the barium scandium tin oxide Ba2ScSnO6 [P4/mmm, #123] was studied in HSE06, where its electronic density of states near the Fermi level (within about 0.4 eV) equals 0.572 states/eV per atom.
Within HSE06, the (11-20) surface of Fe2Co2Ni [R3m] (4.9 Å film) is found to have a magnetization M of 2.24 μB/atom.
Within r2SCAN, a (110)-cut slab of intermetallic ZrTaRu (ca. 11 Å thick) is found to have an electronic density of states near the Fermi level (within about 0.2 eV) of 0.783 states/eV per atom.
Within vdW-DF-C09, Rb2Li2ZnCdSe4 [C222, #21] is found to have a formation energy from the elements of -1.14 eV per atom.